Calculated properties

conversion of surface-bound cyclo[CCH(O)CH₂CH₂CCHCH₂CH₂] to cyclo[CCH(O)CH₂CH₂CCHCH₂CH] by O adatoms, with OH* as co-product, on Ru(0001) by r2SCAN+rVV10//rev-vdW-DF2 (remark: not checked against measurements) → reaction energy (each species adsorbed separately) 0.52 eV